At the HSE06 on r²SCAN geometries level, an In atom (bonded to 6 O; 3.91 Å from the defect) at interstitial H (charge -1; as H on metal; nearest metals In at 1.8 Å, In at 1.9 Å, Ga at 2.8 Å, In at 3.1 Å and In at 3.4 Å) in amorphous In-Ga-O with In:Ga = 3:1 (remark: such values missed their lab check, which had only other elements; a learned potential made the glass; usually not the lowest form at this charge) shows a ¹¹⁵In nuclear quadrupole coupling constant (C_Q) of 219 MHz.

At the r²SCAN with semicore states level, an In atom (bonded to 6 O at 2.03 to 2.41 Å) in amorphous In2O3 (defect-free, quenched sample 6) (remark: such values missed their lab check, which had only other elements; a learned potential made the glass) shows a ¹¹⁵In nuclear quadrupole coupling constant (C_Q) of 302 MHz.